transition-state theory on r2SCAN+rVV10 predicts that HfCl4 adsorbed on a full inhibitor layer of pentanenitrile (bound by BuCN → C5H8N* + ½ H2; 2.7 per nm²), less one molecule per cell, on clean (110) facet of W (lateral cell area 1.48 nm², under 10 Pa of gas) (remark: not checked against measurements; with estimated vibrations) has a lg θeq for molecular adsorption at 250 °C, with no reactions considered of 0.0.
transition-state theory on HSE06-D3(BJ)//r2SCAN+rVV10 predicts that MoCl5 adsorbed on a full inhibitor layer of (dimethylamino)trimethylsilane (bound by SiMe3(NMe2) + H* → SiC3H9* + C2H7N; 3.0 per nm²) on hydroxylated monoclinic ZrO2(-111), with 4.5 bridging OH per nm² (1.33 nm² cell, gas at 10 Pa) (remark: not checked against measurements; with estimated vibrations) has a lg θeq for molecular adsorption at 400 °C, with no reactions considered of -9.4.
transition-state theory on rev-vdW-DF2//r2SCAN+rVV10 gives bis(cyclopentadienyl)dihydridomolybdenum adsorbed on a full inhibitor layer of aniline (bound by aniline → C6H6N* + ½ H2; 4.5 per nm²) on bare TiN(100) slab (lateral cell area 1.78 nm², under 10 Pa of gas) (remark: not checked against measurements; its electronic state is in doubt; with estimated vibrations) a lg θeq for molecular adsorption at 250 °C, with no reactions considered of -9.4.
transition-state theory on r2SCAN+rVV10 gives trimethylaluminium adsorbed on a full inhibitor layer of (dimethylamino)trimethylsilane (bound by SiMe3(NMe2) → SiC5H14N* + ½ H2; 1.9 per nm²), less one molecule per cell, on clean (0001) facet of Ru (lateral cell area 1.57 nm², under 10 Pa of gas) (remark: not checked against measurements; with estimated vibrations) a lg θeq for molecular adsorption at 250 °C, with no reactions considered of 0.0.
transition-state theory on optB88-vdW//r2SCAN+rVV10 predicts that trimethylaluminium adsorbed on a full inhibitor layer of acetic acid (bound by AcOH + OH* → C2H3O2* + H2O; 3.4 per nm²), less one molecule per cell, on amorphous SiO2 with 4.1 OH/nm² (lateral cell area 1.45 nm², under 10 Pa of gas) (remark: not checked against measurements; one patch of a glass that a learned potential made; the slab has a lower form; with estimated vibrations) has a lg θeq for molecular adsorption at 250 °C, with no reactions considered of -3.5.
transition-state theory on HSE06-D3(BJ)//r2SCAN+rVV10 predicts that isopropoxodimethylaluminium adsorbed on a full inhibitor layer of bis(dimethylamino)dimethylsilane (bound by SiMe2(NMe2)2 + H* → SiC4H12N* + C2H7N; 1.8 per nm²), less one molecule per cell, on amorphous Al2O3 with 7.2 OH/nm² (lateral cell area 1.11 nm², under 10 Pa of gas) (remark: not checked against measurements; one patch of a glass that a learned potential made; the slab has a lower form; with estimated vibrations) has a lg θeq for molecular adsorption at 250 °C, with no reactions considered of 0.0.
transition-state theory on r2SCAN+rVV10 predicts that bis(ethylcyclopentadienyl)ruthenium adsorbed on a full inhibitor layer of (dimethylamino)trimethylsilane (bound by SiMe3(NMe2) + H* → SiC3H9* + C2H7N; 2.7 per nm²) on a-WO3 with 4.1 OH/nm² (W native oxide model) (lateral cell area 1.46 nm², under 10 Pa of gas) (remark: not checked against measurements; one patch of a glass that a learned potential made; with estimated vibrations) has a lg θeq for molecular adsorption at 250 °C, with no reactions considered of -8.7.
transition-state theory on rev-vdW-DF2//r2SCAN+rVV10 predicts that (dimethylamino)trimethylsilane adsorbed on (2×1)-reconstructed Si(100) with each dimer capped by one NH2 and one H (NH2 groups all on the same side of the row) (lateral cell area 1.18 nm², under 10 Pa of gas) (remark: not checked against measurements) has a lg θeq for molecular adsorption at 250 °C, with no reactions considered of -9.2.